At the DD-PBE0 on HSE06 geometries level, a Co-for-Al substitution (Co_Al) in aluminium nitride (AlN) (charge -1, spin 3/2, about C3v symmetry, nucleus: Al with 4 N at 1.86 to 1.90 Å, 3.07 Å from the atom with the most spin, mean of 3 alike) (remark: the isotropic part lacks core polarization) shows an a_iso(²⁷Al) of 0.98 MHz and an axial part b of the aluminum-27 hyperfine interaction (A∥ = A_iso + 2b) of 0.64 MHz.